Calculated properties

LC-ωPBE-D3(BJ)/SMD//B3LYP-D4 predicts that Si-N scission by H$_{3}$PO$_{4}$ (aqueous, H-rich nitride or polysilazane cluster model SiH$_{3}$-NHSiH$_{3}$) (with 3 extra water molecules treated explicitly, 1 mol L⁻¹ etchant, direct pathway involving no adduct) (remark: this method missed its lab check) has a Gibbs free energy of the reactant complex relative to the separated reactants at 25 °C of 30.2 kJ mol⁻¹, a ΔG‡ relative to separated reactants (Si-O forming, Si-N breaking, 25 °C) of 53.5 kJ mol⁻¹ and a relative free energy of the product complex (PC) at 25 °C, with the sum of the isolated reactants set to zero of -28.5 kJ mol⁻¹.
LC-ωPBE-D3(BJ)/SMD//B3LYP-D4 gives the aqueous cleavage of the Si-O bond of Si(OCH3)2(CH2OC(O)(CH2CH2CH3))-OCH3 by acid hydrolysis with H3O⁺ (3 further explicit waters, etchant at 1 mol/L, associative path) (remark: this method missed its lab check; probably too high, as the hydronium must stay beside the bond) a Gibbs free energy of the reactant complex relative to the separated reactants at 25 °C of 22.6 kJ mol⁻¹, a relative Gibbs energy of TS1 (Si-O bond forming and H transfer, 25 °C, separated reactants taken as zero) of 63.8 kJ mol⁻¹, a Gibbs free energy of the first intermediate (adduct) relative to the separated reactants at 25 °C of 59.6 kJ mol⁻¹, a G(INT2, adduct) − G(separated reactants) at 25 °C of 59.1 kJ mol⁻¹, a relative Gibbs energy of TS2 (Si-O cleavage and H transfer, 25 °C, separated reactants = 0) of 71.8 kJ mol⁻¹ and a relative free energy of the product complex (PC) at 25 °C, with the sum of the isolated reactants set to zero of 31.9 kJ mol⁻¹.